Computed values

r²SCAN, for the best-conducting or the mean polarisation run on In3Se4 (R-3m), wavelength: 633, thickness: 10 finished: interband onset energy (interband ε₂ = 1, best-conducting or average polarisation) = 1.04 eV